Task: estimate the DFT (r2SCAN) result for VSi17N24 (Pm).
Answer: incompressibility 247 GPa

Q: What does DFT (r2SCAN) give for Ni23B6 (Fm-3m)?
A: The incompressibility is 239 GPa.